Computed values

Crystal & Space group & Theory & Shear modulus [GPa] & Young's modulus [GPa] & Poisson ratio & Density [g/cm³] & Hydrostatic bulk modulus [GPa] & Universal anisotropy index \\
\hline
MnIn2SbO8 & Cmmm & r2SCAN+U & 75.2 & 198 & 0.32 & 6.27 & 176 & 2.5 \\
PbPdP2O7 & Pnma & r2SCAN & 27.0 & 68.4 & 0.27 & 5.41 & 46.6 & 0.60 \\
Tb3Zn11 & Immm & r2SCAN & 44.3 & 113 & 0.28 & 8.14 & 85.3 & 0.96 \\
Pd5Cu2Bi & I4/mmm & r2SCAN & 41.9 & 115 & 0.38 & 11.9 & 155 & 0.89 \\
C16H12N2NiO5 & P-1 & r2SCAN+rVV10 & 6.2 & 16.3 & 0.31 & 1.70 & 11.9 & 4.5 \\
Y3Ni2CuAl3 & P-62m & r2SCAN & 42.8 & 112 & 0.31 & 5.33 & 95.4 & 0.89 \\
BaPdO3 & P63mc & r2SCAN & 26.5 & 70.7 & 0.33 & 6.42 & 69.1 & 4.8 \\
SrCaCu2Si2 & P-3m1 & r2SCAN & 31.8 & 82.3 & 0.29 & 4.03 & 64.3 & 0.29 \\
Rb3AuPb4 & Pmmn & r2SCAN & 7.1 & 18.2 & 0.29 & 6.41 & 13.4 & 1.3 \\
La2IrTe & R3m & r2SCAN+rVV10 & 25.7 & 68.5 & 0.33 & 8.22 & 68.0 & 0.13 \\
TaV6Mo2 & C2/m & r2SCAN & 52.3 & 144 & 0.38 & 8.72 & 196 & 1.0 \\
La2PtCu & Amm2 & r2SCAN & 14.1 & 39.6 & 0.40 & 8.81 & 68.1 & 0.42 \\
Sr2Mg12Sn7 & P-3 & r2SCAN & 28.9 & 71.2 & 0.23 & 3.98 & 44.2 & 0.19 \\
MnNiSi & Pnma & r2SCAN & 88.7 & 224 & 0.26 & 6.56 & 155 & 0.61 \\
K2Pt & Fm-3m & r2SCAN & 7.8 & 20.3 & 0.30 & 4.22 & 17.0 & 0.14 \\
ScGaGe2 & P4/mmm & r2SCAN & 30.7 & 82.2 & 0.34 & 6.10 & 85.2 & 0.19 \\